Computed values

r²SCAN predicts that BaNiSn₆ [R-3m] has a V/N of 28 A^3/atom.
r²SCAN predicts that RbMgAlF₆ [Imma] has a V/N of 14 A^3/atom.